Simulation summary

Task: estimate the hybrid DFT (HSE06) result for Tl3LaSm2S6 (C2/m, monoclinic) (remark: 4f levels left out).
Answer: calculated min. direct gap 2.75 eV, calculated band gap including spin-orbit coupling 2.34 eV and calculated E_g^dir (with SOC) 2.61 eV

Task: estimate the DFT (r2SCAN) result for La2Ni2SbAs (P-6m2, hexagonal).
Answer: real part of the relative permittivity at 633 nm 2.8 and imaginary part of the relative permittivity at 633 nm 17

Q: What does DFT (r2SCAN) give for Hf2Mn12P7 (P-6)?
A: The nearest-neighbour Mn–P distance is 2.28 Å and the nearest-neighbour Hf–P distance is 2.74 Å.

Q: What does r2SCAN+rVV10 give for Ba3SrS4 (P4/mmm, tetragonal)?
A: The bulk modulus B is 48 GPa.

Task: estimate the DFT (r2SCAN) result for Y3GaN (Cmcm, orthorhombic).
Answer: largest magnetic moment from the spin density integrated over an atomic sphere 0.08 Bohr magnetons

Task: estimate the hybrid DFT (HSE06) result for Yb2Pd(BO3)2 (P-1, triclinic).
Answer: maximum absolute site-projected moment within Pd spheres 0.73 Bohr magnetons and maximum absolute site-projected moment within Yb spheres 0.50 Bohr magnetons

Q: What does DFT (r2SCAN) give for Hg2Pt3O8 (R-3m, rhombohedral)?
A: The density of states effective mass for electrons is 0.40 m_e, the conduction band effective density of states N_c at room temperature is 6.4e+18 cm^-3, the E_CB2 − E_CB1 is 1.08 eV, the valence-band hole effective mass is 3.1 m_e, the valence-band density-of-states effective mass is 4.6 m_e and the VB effective density of states at room temperature is 2.5e+20 cm^-3.

Task: estimate the DFT (r2SCAN) result for NiPt (P-6m2, hexagonal).
Answer: plasma frequency 6.24 eV, square root of the mean-square Fermi velocity 4.12 ×10⁵ m/s, product of resistivity and mean free path 7.26 ×10⁻¹⁶ Ω m², lowest free-carrier plasma energy 4.93 eV, largest intraband plasma frequency 6.79 eV and ρλ along the most favorable axis 6.90 ×10⁻¹⁶ Ω m²

Task: estimate the r2SCAN shifted to the HSE06 gap result for SrCuScSe3 (Pnma, orthorhombic).
Answer: calculated absorption threshold measured from the band-gap energy 0.65 eV, direct-transition absorption onset at α = 10 × 10⁴ cm⁻¹ 2.80 eV, linear absorption coefficient (direct transitions, 589 nm) 0.94 per μm and ideal PCE at 0.5 μm absorber thickness (direct transitions only) 15.5 %

Q: What does DFT (r2SCAN) give for HfTaMo (Amm2, orthorhombic)?
A: The real part of the relative permittivity at 633 nm is 0.45 and the imaginary part of the relative permittivity at 633 nm is 31.

Q: What does r2SCAN+U give for YFeGe2O7 (C2/m, monoclinic)?
A: The band-gap shift per unit pressure is -3.3 meV/GPa, the calculated change in band gap per unit volumetric strain is 0.35 eV, the calculated direct band gap deformation potential ∂E_g,dir/∂ln V is 0.14 eV, the slope of ln(magnetic moment) vs. ln(volume) is 0.04 and the B is 106 GPa.

Q: What does r2SCAN+rVV10 give for C7H12Cl6N6O6 (C2)?
A: The elastic modulus c11 is 18.9 GPa, the elastic modulus c12 is 12.3 GPa, the elastic modulus c13 is 15.5 GPa, the elastic modulus c22 is 59.4 GPa, the elastic modulus c23 is 20.8 GPa and the elastic modulus c33 is 29.8 GPa.

Task: estimate the DFT (r2SCAN) result for YAl6Si18O2N30 (P1, triclinic).
Answer: elastic modulus c11 381 GPa, elastic modulus c12 131 GPa, elastic modulus c13 124 GPa, elastic modulus c22 384 GPa, elastic modulus c23 120 GPa and elastic modulus c33 407 GPa

Task: estimate the r2SCAN+rVV10 result for Ag3ReCl8 (C222).
Answer: average Bader charge of Ag 0.70 e, average Bader charge of Re 1.85 e and average Bader charge of Cl -0.49 e

Task: estimate the DFT (r2SCAN) result for SrCa2Ga2Si2 (Immm, orthorhombic).
Answer: Sr 4d partial density of states at the Fermi level per eV per Sr atom 0.37, Ca 3d partial density of states at the Fermi level per eV per Ca atom 0.23, Ga 4s partial density of states at the Fermi level per eV per Ga atom 0.029, Ga 4p partial density of states at the Fermi level per eV per Ga atom 0.18 and Si 3p partial density of states at the Fermi level per eV per Si atom 0.15

Task: estimate the r2SCAN+U result for Na4Co7(PO4)6 (Cm).
Answer: calculated min. direct gap 3.00 eV